Computed values

Calculations on the reaction O-H* + O-TiBr3* → (O)2TiBr2* + HBr (later ligand exchange; following O-H* + TiBr4 → O-TiBr3* + HBr; the grafted Ti is bonded to one O and one OH of the surface) on amorphous SiO2 with 4.1 OH per nm² (1.45 nm² cell) with ωB97M-V//r2SCAN+rVV10 with a CCSD(T) cluster correction (remark: r2SCAN+rVV10 missed its lab check on barriers; one patch of a glass that a learned potential made) yield an activation barrier of 0.71 eV and a backward barrier from the adsorbed products of 0.53 eV.

Calculations on an added F atom (bonded to 2 Ga at 2.08 to 2.13 Å with an angle of 114°; 1.4 Å into the GaN from the interface at the Ga face (0001) of GaN) at an N vacancy with added F (charge +2; 1.4 Å into the GaN from the interface at the Ga face (0001) of GaN) in a stack of SiO₂/GaN (polar faces) with HSE06 ΔSCF (remark: atoms' shifts narrowly missed their lab check; one small model of the interface) yield a F 1s BE referenced to the GaN VBM (calibrated to a single experimental peak) of 684.89 eV.

With r2SCAN+rVV10//rev-vdW-DF2, we obtain for adsorbed Si₂H₆ → adsorbed SiH₃SiH₂ + adsorbed H on Rh(111) bearing 2.5 Me-amd ligands per nm² (1.57 nm² cell, Me-amd: N,N'-dimethylacetamidinate) (remark: not checked against measurements; it may split as it lands; an adsorbate has partly split; the slab's lower magnetic state isn't used) a reaction energy with each species adsorbed separately of -5.14 eV.

Calculations on the reaction CH3* + H* → CH4(g) (recombinative desorption) at facing atoms of two dimer rows (Si-CH3 and Ge-H) on otherwise clean silicon(001) with the 2×1 reconstruction (periodic cell with a 2.36 nm² cross section) with HSE06-D3(BJ)//r2SCAN+rVV10 (remark: not checked against measurements; a bare dimer is flat rather than buckled in some state; a structure isn't fully relaxed) yield a ΔE_rxn to the adsorbed products, prior to product desorption of 1.59 eV.

Calculations on the 14 O atoms (those within 4 Å of the defect) at an O vacancy holding one H (charge -1; as H on metal; the missing O was bonded to 1 In and 2 Zn; nearest metals Zn at 1.7 Å, In at 1.9 Å, Zn at 2.0 Å, Zn at 3.1 Å and Zn at 3.4 Å) in indium zinc oxide (amorphous, 1 In per 1 Zn) with r2SCAN meta-GGA (remark: not checked against measurements; a learned potential made the glass; it may ionize in a larger cell; metals trap two of the electrons, and in HSE06 such forms are almost never as stable as charge +1; without the cell's charged background, about 0.2 eV higher per unit of positive charge) yield an average initial-state O 1s BE shift vs. the same atoms in the defect-free cell of -0.09 eV.

With r2SCAN+rVV10, we obtain for the free-standing (110) film of zinc blende GaN (F-43m) that is 10 cation layers thick (indexed with a = 4.5 Å, b = 4.5 Å, c = 4.5 Å, (2×2) slab, each surface with 3 adsorbed H₂O per 57 Å²) (remark: the same calculation in HSE06 missed its lab check; sensitive to the arrangement of H; the k-mesh can miss a band edge) an ionisation potential from the bulk valence band maximum averaged over the two faces of 5.90 eV.

Calculations on interstitial O (Oᵢ) in B3 aluminum antimonide (uncharged) with GGA-PBEsol (remark: from a small supercell, whose images affect the defect strongly; rough, as an atom is too loosely held to be harmonic) yield an O–Al stretching force constant for the nearest Al atom of 21.1 eV/Å², an O–Sb stretching force constant for the nearest Sb atom of 17.9 eV/Å², an O–Sb stretching force constant for the 2nd nearest Sb atom of 0.9 eV/Å² and a k_stretch(O–Al) for the 2nd–3rd closest Al atoms to O of 0.2 eV/Å².

With ωB97M-V/SMD//B3LYP-D4 with no outer waters, we obtain for [Ce(C₃H₂O₄)(OH)(H₂O)₄]⁺(aq) (distorted pentagonal bipyramidal, singlet, ligand bound by 2 carboxyl O; ligand, in any protonation state: malonate) a HOMO energy level (E_HOMO) of -10.173 eV, a LUMO level (possibly a diffuse orbital) of -1.757 eV, a continuum solvation energy of -576.1 kJ/mol and a dipole moment (origin at the center of mass) of 27.89 D.

Calculations on the reaction Ir(C2H4)2(Cp)* → Ir(C2H4)(Cp)* + C2H4* on Ir(211) precovered with 7.7 O per nm² (simulation cell of 1.82 nm² in the surface plane) with rev-vdW-DF2 (remark: this method missed its lab check on clean surfaces' barriers; the clean surface was searched harder than the layer; it binds differently on the clean surface; the clean surface's value is doubtful) yield a change in transition-state energy from the clean surface, with both energies relative to the gas of 3.56 eV.

With HSE06 hybrid DFT, we obtain for an Os substitutional on Si (Os_Si) in 4H-silicon carbide (4H polytype, charge -1, spin 1/2, on the hexagonal site of Si, about Cs symmetry, nucleus: C with 4 Si at 1.88 to 1.90 Å, 4.77 Å from the atom with the most spin) a smallest-magnitude principal value of the ¹³C hyperfine tensor of 14.3 MHz, an A(¹³C) principal value (second largest in magnitude) of 14.4 MHz, a ¹³C hyperfine tensor eigenvalue with the largest absolute value of 16.5 MHz and a core spin-polarisation contribution to the ¹³C Fermi contact term of -0.34 MHz.

Calculations on a Ga atom (bonded to 4 O at 1.83 to 1.89 Å) (the 3rd highest in coupling of 3 such) in a-In–Ga–Zn–O with cation ratio In:Ga:Zn = 1:3:6 (defect-free quenched configuration #5) with LAK on r2SCAN geometries (remark: such values missed their lab check; a learned potential made the glass; the sign means little, as η is near 1) yield a ⁷¹Ga quadrupolar coupling constant C_Q of -15.8 MHz.

With r2SCAN meta-GGA, we obtain for interstitially incorporated V in amorphous W₄N (geometry-optimized from the largest cavities, site average) (remark: a learned potential made the glass) a q_Bader(V) at the energy minimum of 0.94 e, a Bader atomic volume of V in the relaxed resting position of 9.4 Å3, a m_V at the local minimum of 0.2 Bohr magnetons and a minimum interatomic distance to V at its resting site of 2.03 Å.

Calculations on the reaction Si(SiH3)4(g) → Si(SiH3)3* + SiH3* (dissociative adsorption) at neighbouring atoms of two dimers in one row (bare Si and bare Si) on H/Si(001)-(2×1), H-covered everywhere but the reaction site (2.36 nm² slab cell) with transition-state theory on rev-vdW-DF2//r2SCAN+rVV10 (remark: r2SCAN+rVV10 missed its lab check on barriers; a lower path may exist) yield a log10 of the rate coefficient in s⁻¹ for crossing the barrier out of the adsorbed state at 400 °C of 9.2, a log10 of the rate coefficient in s⁻¹ for crossing the barrier out of the adsorbed state at 600 °C of 10.0, a log10 of the rate coefficient in s⁻¹ for crossing the barrier out of the adsorbed state at 800 °C of 10.5 and a log10 of the rate coefficient in s⁻¹ for crossing the barrier out of the adsorbed state at 1000 °C of 10.8.

With HISS, we obtain for Sc on Hf's site next to a vacancy of O in HfZrO4 in Pc (on the O site with 2 Hf + 1 Zr neighbours at a mean 2.11 Å, net spin 0 μB at charge +1 and 1 μB at charge 0) (remark: such values missed their lab check) a relaxation energy in charge state +1, from the equilibrium geometry of charge state 0 of 1.22 eV, a S_HR in charge state +1, from the geometry of charge state 0 of 34, a ħω_eff, charge state q = +1, along the +1/0 configuration coordinate of 31 meV, a relaxation energy in charge state 0, from the equilibrium geometry of charge state +1 of 1.18 eV, a S_HR in charge state 0, from the geometry of charge state +1 of 32 and a ħω_eff, charge state q = 0, along the +1/0 configuration coordinate of 31 meV.

With optB86b-vdW on r2SCAN geometries, we obtain for Cr interstitial migration in molybdenum phosphide in P6̄m2, hexagonal (remark: not checked against measurements) a migration barrier E_m (∥ [001]) of 1.02 eV, an activation energy for migration in three dimensions of 1.74 eV and a solution energy at the highest saddle point, relative to bulk Cr of 5.68 eV.

With r2SCAN on r2SCAN+rVV10 geometries, we obtain for a surface Ti atom (bonded to 5 O, and to N of the adsorbate; 0.7 Å below the adsorbate-free surface's top heavy atom) beside intact adsorbed pyridine on clean anatase TiO₂(101) surface (surface coverage 0.86 nm⁻²) an atoms-in-molecules (AIM) charge on Ti in the ground state of 2.30 e and a final-state partial charge on Ti from Bader analysis, including the charge of the core hole of 2.09 e.

Calculations on a Br atom (in Br2Si; bonded to Si; one of 2 alike) of reacted SiBr4 (split into Br2Si (on Co and Si) and 2 × Br (on Co and Si)) on CoSi₂(111) (bare, Si-Co-Si termination) (surface coverage 0.91 nm⁻²) with RPBE ΔSCF on r2SCAN+rVV10 geometries (remark: its lab check passed, but had no case like this; other products may be lower) yield a Br 3d5/2 core-level binding energy relative to E_F (calibrated against one experimental peak) of 68.95 eV.

With harmonic transition-state theory on optB88-vdW//rev-vdW-DF2, we obtain for the elementary step cyclo[C(CH(CH₂)(CH₃))CHCHC(CH₃)CHCH]* + O* -> cyclo[C(C(CH₂)(CH₃))CHCHC(CH₃)CHCH]* + OH* on the Ru(101̄5) surface (remark: the same calculation in rev-vdW-DF2 missed its lab check on barriers; a lower path, on which other bonds change too, may exist) a 200 °C forward rate constant per site at unit coverages, log10(k/s⁻¹) of -4.4, a 300 °C forward rate constant per site at unit coverages, log10(k/s⁻¹) of -1.4, a 400 °C forward rate constant per site at unit coverages, log10(k/s⁻¹) of 0.7 and a log10 of the reverse reaction rate per site in s⁻¹ at unit coverages and 300 °C of -3.9.

Calculations on the O atom (of those within 4 Å) whose 1s level changes most at an O vacancy (charge 0) in amorphous In-Ga-Zn oxide (In:Ga:Zn = 2:1:1) with r2SCAN with a full core hole (remark: such values missed their lab check; a learned potential made the glass; some sites may ionize in a larger cell; some sites include a lasting rearrangement of the glass) yield a mean shift of the O K-edge absorption onset for the 3 sites coordinated by 3 In and 1 Zn, relative to the same atom in the defect-free structure of -0.04 eV, a per-atom defect-induced shift of the O K-edge onset, averaged over the 3 O sites coordinated by 4 In of -0.16 eV, an O K-edge NEXAFS onset shift from the defect-free reference at the same atom, averaged over 3 sites with 1 In, 1 Ga and 2 Zn nearest neighbors of -0.21 eV, an O K-edge absorption centroid shift relative to the same atom without the defect, averaged over 33 sites of -0.03 eV, an O K-edge absorption centroid shift relative to the same atom without the defect, minimum over 33 sites of -0.53 eV and a ΔE_centroid (O K-edge XAS, same atom with defect minus without, max over 33 sites) of 0.53 eV.

With ωB97X-D3(BJ), we obtain for the transition state of the gas-phase protolysis Ti(N(CH3)2)3Cp + N2H4 → Ti(N(CH3)2)2(NH2NH)Cp + HN(CH3)2 (singlet path) a length of the Ti-N bond being cleaved of 2.27 Å, an order of the breaking titanium-nitrogen bond from Mayer analysis of 0.53, a length of the H-N bond being cleaved of 1.23 Å, an order of the breaking hydrogen-nitrogen bond from Mayer analysis of 0.54, a forming Ti–N bond length of 2.20 Å and a Mayer bond index for the forming Ti-N bond of 0.70.

With r2SCAN+rVV10, we obtain for an α-In₂Se₃-structured GaInSe₂Te monolayer ordered Se-Ga-Te-In-Se from its bottom face (the polar form is the one with its fourfold metal below, uniform polarization reversal at fixed lattice, at the transition state) (remark: not checked against measurements; rough, as the gap is nearly or fully closed) a distance from 6-fold coordinated gallium to the nearest selenium atom of 2.56 Å, a maximum Ga-Se distance for Ga with 6 neighbors of 2.62 Å, a distance from 6-fold coordinated gallium to the nearest tellurium atom of 2.72 Å, a maximum Ga-Te distance for Ga with 6 neighbors of 3.08 Å, a distance from 4-fold coordinated indium to the nearest selenium atom of 2.63 Å and a maximum In-Se distance for In with 4 neighbors of 2.64 Å.

Calculations on an O atom (bonded to 2 In at 2.11 to 2.16 Å and 2 Hf at 2.20 to 2.25 Å; 2.4 Å from the defect's centre; 0.2 Å into the amorphous In2O3 from the interface) at an O vacancy (charge 0; 1.3 Å into the amorphous In2O3 from the interface) in a stack of amorphous HfO₂/amorphous In₂O₃ heterostructure with HSE06 ΔSCF (remark: atoms' shifts narrowly missed their lab check; one small model of the interface) yield an O 1s CLS vs. the same atom with the defect absent of 0.19 eV.

With LAK on r2SCAN geometries, we obtain for an O atom (bonded to 2 In and 1 Ga at 1.91 to 2.13 Å) in amorphous In-Ga oxide (In:Ga = 1:1) (defect-free, quenched sample 5) (remark: such values missed their lab check; a learned potential made the glass) a NQCC C_Q for ¹⁷O of 5.63 MHz.

With HSE06 hybrid DFT, we obtain for a near-interface V_Si at SiO₂/relaxed Si₀.₇₅Ge₀.₂₅(001) (1.2 Å into the Si0.75Ge0.25 from interface 1, at a site bonded to 1 Ge + 1 O + 2 Si) (remark: one site in one model; includes a wider rearrangement of the stack; the carrier is trapped on other atoms nearby; its rebonding leaves an atom further out short of a bond; this method missed its lab check) an effective correlation energy U for defect charge q = +1 of 1.35 eV.